At the HSE06 hybrid DFT level, NdSBr (P2<sub>1</sub>/c, #14) (remark: 4f levels left out) shows a calculated band-gap energy of 3.50 eV. According to HSE06 hybrid DFT, KNiAsCl<sub>6</sub> (P312, #149) has a calculated band-gap energy of 3.76 eV. At the r2SCAN meta-GGA level, Ba<sub>3</sub>PdTe<sub>2</sub>O<sub>9</sub> (P-3m1, #164) shows a calculated band-gap energy of 0.00 eV. At the HSE06 hybrid DFT level, LiP<sub>2</sub> (P2<sub>1</sub>/c, #14) shows a calculated band-gap energy of 1.83 eV. According to HSE06 hybrid DFT, NaMgAsO<sub>4</sub> (I-4, #82) has a calculated band-gap energy of 5.84 eV. According to GW (G₀W₀@r2SCAN), SnGeO<sub>3</sub> (R-3, #148) has a calculated band-gap energy of 3.63 eV. At the HSE06 hybrid DFT level, TiRuAl2 (F-43m) shows a calculated band-gap energy of 0.86 eV. According to HSE06 hybrid DFT, V2OF5 (P1) has a calculated band-gap energy of 2.78 eV. According to HSE06 hybrid DFT, MgPu<sub>2</sub>Cl<sub>6</sub> (C2/m, #12) has a calculated band-gap energy of 1.22 eV. According to HSE06 hybrid DFT, CdIn<sub>2</sub>Br<sub>4</sub> (Pbam, #55) has a calculated band-gap energy of 2.51 eV. According to HSE06 hybrid DFT, BaMgSiS<sub>4</sub> (P2<sub>1</sub>/m, #11) has a calculated band-gap energy of 3.53 eV. At the HSE06 hybrid DFT level, Li<sub>3</sub>Er<sub>2</sub>ScSe<sub>6</sub> (C2/m, #12) (remark: 4f levels left out) shows a calculated band-gap energy of 2.30 eV.